First-principles data

r2SCAN predicts that a neutral vacancy on the Al sublattice in YPt5Al2 in #139 (Al-rich conditions) has a defect formation enthalpy ΔH_f of 2.39 eV. r2SCAN gives a neutral Zr vacancy in Zr5ZnSn3 in P63/mcm (site 4d at 1/3 2/3 0, Zr-rich) a defect formation enthalpy ΔH_f of 2.40 eV. r2SCAN predicts that a neutral vacancy on the Au sublattice in AgAu9In2 in #123 (2e site (0, 0.5, 0.5), under Au-rich conditions) has a defect formation enthalpy ΔH_f of -0.02 eV. r2SCAN predicts that a neutral vacancy on the Bi sublattice in Bi2(SO4)3 (bismuth(III) sulfate) in #15 (Bi-rich conditions) has a defect formation enthalpy ΔH_f of 8.76 eV.